First-principles data

With rev-vdW-DF2//r2SCAN+rVV10, we obtain for the reaction O-H* + O-SiH3* → (O)2SiH2* + H2 (later ligand exchange; following O-H* + SiH3(NiPr2) → O-SiH3* + HNiPr2; the grafted Si is bonded to one O of the surface) on amorphous SiO₂ with 4.1×10¹⁴ OH/cm² (1.45 nm² cell) (remark: r2SCAN+rVV10 missed its lab check on barriers; one patch of a glass that a learned potential made) an activation barrier of 1.18 eV and a reverse barrier (from the adsorbed products) of 1.89 eV.
With HSE06-D3(BJ)//r2SCAN+rVV10, we obtain for the reaction B(CH3)3(g) → B(CH3)2* + CH3* (dissociative adsorption) at the two atoms of one dimer (bare Si and bare Si) on silicon (001)-2x1 passivated with hydrogen except at the sites involved (2.36 nm² cell) (remark: r2SCAN+rVV10 missed its lab check on barriers) an activation barrier (from the adsorbed state) of 0.06 eV, a transition-state energy (relative to the separated reactants) of -0.43 eV, a reverse barrier of 1.86 eV and an overall barrier (largest rise from any state to a later one) of 0.06 eV.
With r2SCAN+rVV10, we obtain for the reaction Ge2H6(g) → GeH3* + GeH3* (dissociative adsorption) at neighbouring atoms of two dimers in one row (bare Ge and bare Ge) on otherwise H-covered Si(001)-2×1 (2.36 nm² cell) (remark: this method missed its lab check on barriers) an activation barrier (from the adsorbed state) of 0.52 eV, a transition-state energy (relative to the separated reactants) of 0.05 eV, a reverse barrier of 2.46 eV and an overall barrier (largest rise from any state to a later one) of 0.52 eV.